Calculations on BaMgZrSe4 (space group P4/nbm) (+2.4% biaxial strain in the (001) plane, other dimensions held) with DFT-r2SCAN yield a computed smallest direct gap of 2.911 eV.

Calculations on 3R-WS2 (space group R3m) (-2.4% uniaxial strain along [1-100], other dimensions held) with HSE06+D3 yield a computed smallest direct gap of 2.639 eV, an energy relative to the unstrained cell of 9.161 meV/atom and a uniaxial stress, positive in tension of -6.922 GPa. In the lab, unstrained WS2 (3R, R3m) shows a smallest direct gap of 2.06 eV (77 K, A exciton transition energy, exciton binding not added).

Calculations on NaRhS₂ (space group P3̄m1) (-1% uniaxial strain along [11-20]) with PBE0 yield a computed smallest direct gap of 3.003 eV.

Calculations on CrMo₂S₂Se₄ (space group P3m1) (-3% biaxial strain in the (0001) plane, other dimensions held) with DFT (LDA) (remark: not the ground state; doubtful) yield a computed smallest direct gap of 0.212 eV.

Calculations on AuCl₅Fr₂ (space group P4/mmm) with DFT-r2SCAN (remark: doubtful: it relaxed to a cell whose proportions differ from the given one's by over 8%) yield a computed smallest direct gap of 0.199 eV.

Calculations on Ge₂Si (space group P3m1) with HLE17 yield a computed smallest direct gap of 0.817 eV.

With DFT-PBEsol, we obtain for ordered MgS₀.₅Se₀.₅ (space group I4₁/amd) (at 2 GPa) a computed smallest direct gap of 2.279 eV.

Calculations on Al₂InN₆Sc₃ (space group P3̄m1) with DFT (LDA) yield a computed smallest direct gap of 1.927 eV.

With DFT-r2SCAN, we obtain for CCsFO₃Pb (space group P6̄m2) (+1.5% biaxial strain in the (0001) plane) a computed smallest direct gap of 4.284 eV.

With DD-r2SCANH, we obtain for SbAsS2F2 (space group Pmn21) a computed smallest direct gap of 2.396 eV.

With mTASK, we obtain for Ba3CaS4 (space group P4/mmm) a computed smallest direct gap of 4.085 eV.

Calculations on Ge₂O₈SnZr (space group Imm2) with HSEsol yield a computed smallest direct gap of 3.383 eV.